| Compound | System | Method | Remark | Result |
|---|---|---|---|---|
| In-Zn-O in the amorphous phase (In:Zn at. ratio 1:3) | O atom (bonded to 4 Zn at 1.90 to 2.05 Å), pristine structure from quench run 7 | r²SCAN with semicore states | such values missed their lab check; a learned potential made the glass | ¹⁷O quadrupole coupling constant (C_Q) 1.60 MHz |
| In2O3 in the amorphous state | O atom (bonded to 4 In at 2.06 to 2.39 Å), pristine structure from quench run 6 | LAK on r²SCAN geometries | such values missed their lab check; a learned potential made the glass | ¹⁷O quadrupole coupling constant (C_Q) -1.46 MHz |
| In-Zn-O in the amorphous phase (In:Zn at. ratio 2:1) | O atom (bonded to 1 In and 3 Zn; 1.97 Å from the defect) at interstitial H (charge +1; as a hydroxyl; nearest metals Zn at 2.4 Å, In at 2.5 Å, In at 2.6 Å, In at 2.7 Å and Zn at 2.8 Å) | LAK on r²SCAN geometries | such values missed their lab check; a learned potential made the glass | ¹⁷O quadrupole coupling constant (C_Q) -2.04 MHz |
| Ga-Zn-O in the amorphous phase (Ga:Zn at. ratio 5:1) | O atom (neighbours Ga at 1.81 Å (which has 4 O), Ga at 1.91 Å (3 O), Zn at 1.94 Å (4 O); 3.16 Å from the defect) at an O vacancy (charge 0; the missing O was bonded to 3 Ga; nearest metals Ga at 1.6 Å, Ga at 1.6 Å, Ga at 2.9 Å, Zn at 3.7 Å and Ga at 3.7 Å) | HSE06 on r²SCAN geometries | such values missed their lab check; a learned potential made the glass | ¹⁷O quadrupole coupling constant (C_Q) 5.24 MHz; electric field gradient asymmetry parameter 0.25 |
| In-Ga-O in the amorphous phase (In:Ga at. ratio 1:2) | O atom (bonded to 1 In and 2 Ga; 3.15 Å from the defect) at interstitial H (charge -1; as H on metal; nearest metals Ga at 1.6 Å, Ga at 1.8 Å, Ga at 2.9 Å, Ga at 3.1 Å and In at 3.2 Å) | HSE06 on r²SCAN geometries | such values missed their lab check; a learned potential made the glass; usually not the lowest form at this charge; includes a lasting rearrangement of the glass | ¹⁷O quadrupole coupling constant (C_Q) 6.48 MHz |
| amorphous In-Ga-Zn-O (In:Ga:Zn = 2:1:3) | O atom (bonded to 2 In and 1 Zn; 3.53 Å from the defect) at an O vacancy holding two H (charge 0; as two H on metals; the missing O was bonded to 4 In; nearest metals In at 2.2 Å, In at 2.3 Å, In at 2.4 Å, In at 2.8 Å and Zn at 3.0 Å) | LAK on r²SCAN geometries | such values missed their lab check; a learned potential made the glass | ¹⁷O quadrupole coupling constant (C_Q) 3.67 MHz |
| amorphous In-Ga-Zn-O (In:Ga:Zn = 1:1:4) | O atom (of a hydroxyl; neighbours Ga at 1.87 Å (which has 4 O), Zn at 2.10 Å (4 O), Zn at 2.25 Å (4 O); H at 0.986 Å; 0.99 Å from the defect) at interstitial H (charge -1; as a hydroxyl; nearest metals Ga at 2.4 Å, Ga at 2.6 Å, Ga at 2.6 Å, Zn at 2.7 Å and Zn at 2.8 Å) | DFT (r2SCAN) | such values missed their lab check; a learned potential made the glass; it may ionize in a larger cell; metals trap two of the electrons, and in HSE06 such forms are almost never as stable as charge +1; includes a lasting rearrangement of the glass | ¹⁷O quadrupole coupling constant (C_Q) 5.39 MHz; electric field gradient asymmetry parameter 0.80 |
| amorphous In-Ga-Zn oxide (In:Ga:Zn = 1:4:1) | O atom (bonded to 3 Ga at 1.85 to 1.98 Å), defect-free, quenched sample 8 | LAK on r²SCAN geometries | such values missed their lab check; a learned potential made the glass | ¹⁷O quadrupole coupling constant (C_Q) 5.73 MHz |
| amorphous In-Ga-Zn-O (In:Ga:Zn = 2:3:1) | O atom (neighbours Ga at 1.89 Å (which has 4 O), Zn at 1.93 Å (3 O), In at 2.24 Å (5 O), In at 2.32 Å (5 O); 3.08 Å from the defect) at an O vacancy with one H 6.0 Å away (charge -1; as H on metal; the missing O was bonded to 1 In and 2 Ga; the metals nearest to the vacant site are In at 2.0 Å, Zn at 2.3 Å, Ga at 2.5 Å, Ga at 3.0 Å and In at 3.1 Å) | HSE06 on r²SCAN geometries | such values missed their lab check; a learned potential made the glass; it may ionize in a larger cell; metals trap two of the electrons, and in HSE06 such forms are almost never as stable as charge +1; the sign means little, as η is near 1 | ¹⁷O quadrupole coupling constant (C_Q) 2.80 MHz; electric field gradient asymmetry parameter 0.97 |
| Ga-Zn-O in the amorphous phase (Ga:Zn at. ratio 1:5) | O atom (bonded to 2 Ga and 1 Zn at 1.86 to 2.04 Å), pristine structure from quench run 6 | LAK on r²SCAN geometries | such values missed their lab check; a learned potential made the glass | ¹⁷O quadrupole coupling constant (C_Q) 4.14 MHz |
| amorphous In-Ga-Zn-O (In:Ga:Zn = 3:2:1) | O atom (bonded to 2 In and 2 Ga; 3.22 Å from the defect) at an O vacancy (charge +2; the missing O was bonded to 1 In and 2 Ga; nearest metals Ga at 1.9 Å, Ga at 2.1 Å, In at 2.1 Å, In at 3.3 Å and Ga at 3.5 Å) | DFT (r2SCAN) | such values missed their lab check; a learned potential made the glass; includes a lasting rearrangement of the glass | ¹⁷O quadrupole coupling constant (C_Q) 2.94 MHz; electric field gradient asymmetry parameter 0.30 |
| amorphous In-Ga-Zn oxide (In:Ga:Zn = 1:2:1) | O atom (bonded to 2 Ga at 1.79 to 1.87 Å), defect-free, quenched sample 5 | r²SCAN with semicore states | such values missed their lab check; a learned potential made the glass | ¹⁷O quadrupole coupling constant (C_Q) -5.42 MHz |
| In-Ga-O in the amorphous phase (In:Ga at. ratio 1:1) | O atom (bonded to 2 In and 1 Ga; to 2 In and 2 Ga without the defect; 2.91 Å from the defect) at an O vacancy holding two H (charge +2; as one H on metal and a hydroxyl; the missing O was bonded to 2 In and 2 Ga; nearest metals Ga at 2.0 Å, In at 2.3 Å, Ga at 2.3 Å, In at 3.0 Å and In at 3.3 Å) | DFT (r2SCAN) | such values missed their lab check; a learned potential made the glass | ¹⁷O quadrupole coupling constant (C_Q) 2.80 MHz; electric field gradient asymmetry parameter 0.47 |
| In-Ga-O in the amorphous phase (In:Ga at. ratio 1:5) | O atom (bonded to 2 In and 2 Ga; 3.85 Å from the defect) at an O vacancy holding two H (charge 0; as two H on metals; the missing O was bonded to 1 In and 2 Ga; nearest metals Ga at 2.0 Å, In at 2.0 Å, Ga at 2.4 Å, Ga at 3.0 Å and Ga at 3.2 Å) | DFT (r2SCAN) | such values missed their lab check; a learned potential made the glass | ¹⁷O quadrupole coupling constant (C_Q) -2.12 MHz; electric field gradient asymmetry parameter 0.70 |
| amorphous In-Ga-Zn-O (In:Ga:Zn = 1:3:2) | O atom (bonded to 2 In and 2 Ga; 3.88 Å from the defect) at an O vacancy (charge +2; the missing O was bonded to 2 Ga and 1 Zn; nearest metals Ga at 2.0 Å, Zn at 2.2 Å, Ga at 2.2 Å, Ga at 2.9 Å and Ga at 2.9 Å) | DFT (r2SCAN) | such values missed their lab check; a learned potential made the glass | ¹⁷O quadrupole coupling constant (C_Q) -2.67 MHz; electric field gradient asymmetry parameter 0.71 |
| In-Zn-O in the amorphous phase (In:Zn at. ratio 5:1) | O atom (bonded to 4 In; 2.96 Å from the defect) at an O vacancy holding one H (charge -1; as H on metal; the missing O was bonded to 3 In; nearest metals In at 1.8 Å, In at 2.1 Å, In at 2.4 Å, In at 3.4 Å and In at 3.6 Å) | DFT (r2SCAN) | such values missed their lab check; a learned potential made the glass; it may ionize in a larger cell; metals trap two of the electrons, and in HSE06 such forms are almost never as stable as charge +1 | ¹⁷O quadrupole coupling constant (C_Q) 3.11 MHz; electric field gradient asymmetry parameter 0.71 |
| In-Zn-O in the amorphous phase (In:Zn at. ratio 1:5) | O atom (bonded to 1 In and 3 Zn at 1.95 to 2.22 Å), pristine structure from quench run 3 | r²SCAN with semicore states | such values missed their lab check; a learned potential made the glass | ¹⁷O quadrupole coupling constant (C_Q) -2.15 MHz |
| In-Ga-O in the amorphous phase (In:Ga at. ratio 3:1) | O atom (bonded to 2 In and 2 Ga; 3.68 Å from the defect) at an O vacancy holding two H (charge +2; as one H on metal and a hydroxyl; the missing O was bonded to 2 In and 2 Ga; nearest metals Ga at 1.8 Å, In at 2.4 Å, Ga at 2.4 Å, In at 2.4 Å and Ga at 3.4 Å) | LAK on r²SCAN geometries | such values missed their lab check; a learned potential made the glass | ¹⁷O quadrupole coupling constant (C_Q) 3.14 MHz |
| Ga-Zn-O in the amorphous phase (Ga:Zn at. ratio 1:1) | O atom (bonded to 2 Ga and 1 Zn; 2.68 Å from the defect) at interstitial H (charge -1; as a hydroxyl; nearest metals Zn at 2.4 Å, Ga at 2.4 Å, Zn at 2.4 Å, Zn at 2.6 Å and Ga at 3.2 Å) | HSE06 on r²SCAN geometries | such values missed their lab check; a learned potential made the glass; metals trap two of the electrons; includes a lasting rearrangement of the glass | ¹⁷O quadrupole coupling constant (C_Q) 5.28 MHz |
| amorphous Ga-Zn oxide (Ga:Zn = 2:1) | O atom (bonded to 2 Ga and 1 Zn; 2.82 Å from the defect) at interstitial H (charge -1; as H on metal; nearest metals Ga at 1.6 Å, Zn at 1.8 Å, Ga at 3.0 Å, Ga at 3.1 Å and Ga at 3.2 Å) | DFT (r2SCAN) | such values missed their lab check; a learned potential made the glass; usually not the lowest form at this charge; includes a lasting rearrangement of the glass | ¹⁷O quadrupole coupling constant (C_Q) 5.52 MHz; electric field gradient asymmetry parameter 0.53 |
| amorphous In-Ga oxide (In:Ga = 2:1) | O atom (bonded to 1 In and 2 Ga at 1.86 to 2.26 Å), defect-free, quenched sample 7 | LAK on r²SCAN geometries | such values missed their lab check; a learned potential made the glass | ¹⁷O quadrupole coupling constant (C_Q) -3.64 MHz |
| amorphous In-Ga-Zn-O (In:Ga:Zn = 10:1:1) | O atom (bonded to 3 In and 1 Zn at 2.02 to 2.30 Å), pristine structure from quench run 6 | LAK on r²SCAN geometries | such values missed their lab check; a learned potential made the glass | ¹⁷O quadrupole coupling constant (C_Q) 2.53 MHz |
| amorphous In-Ga-Zn-O (In:Ga:Zn = 3:1:1) | O atom (bonded to 2 In and 2 Zn at 1.99 to 2.14 Å), pristine structure from quench run 7 | r²SCAN with semicore states | such values missed their lab check; a learned potential made the glass; the sign means little, as η is near 1 | ¹⁷O quadrupole coupling constant (C_Q) 2.47 MHz |
| a-InGaZnO4 obtained at a quenching rate of 3 K ps⁻¹ | O atom (bonded to 4 In; 3.57 Å from the defect) at an O vacancy holding two H (charge 0; as two H on metals; the missing O was bonded to 2 In and 2 Zn; nearest metals In at 2.0 Å, Zn at 2.0 Å, Zn at 2.2 Å, In at 2.7 Å and Ga at 3.3 Å) | DFT (r2SCAN) | such values missed their lab check; a learned potential made the glass | ¹⁷O quadrupole coupling constant (C_Q) 1.19 MHz; electric field gradient asymmetry parameter 0.50 |